CdHgZn2S4 (P3m1) | revPBE | hole mass (harmonic mean over directions) 0.361 m_e
ordered Hf0.25Ti0.75O2 (C2/m) | DFT (PBE) | hole mass (harmonic mean over directions) 3.044 m_e